Simulation summary

crystal & symmetry & system & method & remark & result \\
\hline
monoclinic ZrO2 & P21/c & F migration by the vacancy mechanism, path: the lowest for long-range travel within one plane, on O's site, paired with a vacancy of O, charge +1 & DFT (r2SCAN) & a rival form or path lies close; not checked against measurements & migration barrier at a hydrostatic volume change of -1.5% 2.441 eV; migration barrier at a hydrostatic volume change of +1.5% 2.456 eV; migration barrier at -2% biaxial strain in the (001) plane 2.399 eV; migration barrier at +2% biaxial strain in the (001) plane 2.417 eV; migration barrier at -1% strain under uniaxial stress along [100] 2.450 eV; migration barrier at +1% strain under uniaxial stress along [100] 2.430 eV \\
alpha-quartz GeO₂ & P3₁21 & interstitial S diffusion, path: the lowest for long-range travel, charge +2 & DFT (r2SCAN) & a rival form or path lies close; not checked against measurements & migration barrier at a hydrostatic volume change of -1.5% 1.107 eV; migration barrier at a hydrostatic volume change of +1.5% 1.153 eV; migration barrier at -2% biaxial strain in the (001) plane 1.149 eV; migration barrier at +2% biaxial strain in the (001) plane 1.133 eV; migration barrier at -1% strain under uniaxial stress along [100] in the most favourable orientation 1.143 eV; migration barrier at +1% strain under uniaxial stress along [100] in the most favourable orientation 1.125 eV \\
cubic BAs & F-43m & Zr migration by the vacancy mechanism, path: the lowest for long-range travel, on B's site, paired with a vacancy of B, charge -2 & DFT (r2SCAN) & a rival form or path lies close; not checked against measurements & migration barrier at a hydrostatic volume change of -1.5% 2.832 eV; migration barrier at a hydrostatic volume change of +1.5% 2.850 eV; migration barrier at -2% biaxial strain in the (001) plane in the most favourable orientation 2.542 eV; migration barrier at -1% strain under uniaxial stress along [110] in the most favourable orientation 2.806 eV; migration barrier at +1% strain under uniaxial stress along [110] in the most favourable orientation 2.741 eV \\
θ-TaN & - & diffusion of the Ag_Ta-V_Ta complex, path: the lowest for long-range travel within one plane & DFT-PBEsol & not checked against measurements & migration barrier at a hydrostatic volume change of -1.5% 2.935 eV; migration barrier at a hydrostatic volume change of +1.5% 2.896 eV; migration barrier at -2% biaxial strain in the (001) plane 3.028 eV; migration barrier at +2% biaxial strain in the (001) plane 2.762 eV; migration barrier at -1% strain under uniaxial stress along [100] in the most favourable orientation 2.835 eV; migration barrier at +1% strain under uniaxial stress along [100] in the most favourable orientation 2.836 eV \\